Compound	Symmetry	Case	Theory	Remark	Calculated energy band gap [eV]	measured
Pb2C	No. 119	-	hybrid DFT (HSE06)	-	0.0	-
BeZn2Te3	No. 156	at 1 gigapascals	GW (G₀W₀@HSE06)	-	3.1	-
Zr2Ru	No. 139	-	hybrid DFT (HSE06)	-	0.0	-
GaAlIn2As2PSb	No. 6	-	DFT-PBEsol	-	0.0	-
HfPd2Ni	No. 139	-	hybrid DFT (HSE06)	-	0.0	-
GaAlAsSb	No. 160	shear strain of +1.5% between the [11-20] and [0001] directions	PBEsol0	-	1.1	-
GdSnN	No. 129	-	hybrid DFT (HSE06)	-	0.0	-
Ge3S2Se	C2/c	-	AM05	-	0.0	-
LuIn2GaO6	No. 187	-	hybrid DFT (HSE06)	-	3.2	-
2H-VS2	P63/mmc	-	HSE06+D3(BJ)	doubtful	0.3	-
wurtzite CdS	P63mc	+1% uniaxial strain along [1-100]	hybrid DFT (HSE06)	-	2.0	unstrained CdS (hexagonal, P63mc): band gap = 2.42 eV
MgInAlSe4	No. 82	biaxially strained by +0.5% in the (110) plane	hybrid DFT (HSE06)	-	2.8	-